## Bi adatom on freestanding 1H-MoS2 (monolayer) with one Mo atom substituted by Re, at the relaxed adatom position
r2SCAN+rVV10 results
q_Bader(Bi): 0.16 e
closest Bi–S distance: 3.45 Å